Computed values

hcp Ir (10-10) surface, 11.9 Å film
functional: PBE
E<sub>surf</sub>: 2.29 J/m2

cubic Na<sub>2</sub>CdSi (1 1 0) surface (F-43m, #216), 12.3 Å film
functional: LDA
remark: doubtful: it includes the strain energy of another functional's geometry
E<sub>surf</sub>: 0.53 J/m2

ScAlN2 (P3m1), (11-20) surface, 8.3 Å film
functional: PBE
E<sub>surf</sub>: 1.37 J/m2

Ti2SiGe (Cmmm), (010) surface, 6.5 Å film
functional: PBEsol
E<sub>surf</sub>: 1.20 J/m2

SiC (R-3m), (11-20) surface, 4.6 Å film
functional: non-SCC DFTB (tight binding)
E<sub>surf</sub>: 2.62 J/m2
measured: SiC (phase not stated): mean surface energy 2.8 J/m² (ceramic)

ZrPtSi2 (Pmc21), (010) surface, 20.8 Å film
functional: revPBE
remark: doubtful: it includes the strain energy of another functional's geometry
E<sub>surf</sub>: 2.30 J/m2

orthorhombic Al<sub>3</sub>P<sub>2</sub>As (0 1 0) surface (Imm2, #44), 11.8 Å film
functional: PET-MAD-S 1.6 (machine-learned potential)
E<sub>surf</sub>: 0.98 J/m2

B11 TiCu (1 0 0) surface, 7.8 Å film
functional: LDA
E<sub>surf</sub>: 2.71 J/m2

monoclinic Zn<sub>6</sub>SSe<sub>5</sub> (0 1 0) surface (Cm, #8), 6.0 Å film
functional: Stillinger-Weber (force field)
E<sub>surf</sub>: 0.96 J/m2

rhombohedral YLuAsBi (11-20) surface (R3m, #160), 6.3 Å film
functional: PBE
E<sub>surf</sub>: 1.12 J/m2

trigonal HfOTe (11-20) surface (P3m1, #156), 8.8 Å film
functional: r2SCAN
remark: doubtful: it includes the strain energy of another functional's geometry
E<sub>surf</sub>: 0.27 J/m2

tetragonal Li<sub>3</sub>Cl<sub>2</sub>I (1 1 0) surface (I4/mmm, #139), 11.0 Å film
functional: PET-OMAD-S (machine-learned potential)
E<sub>surf</sub>: 0.03 J/m2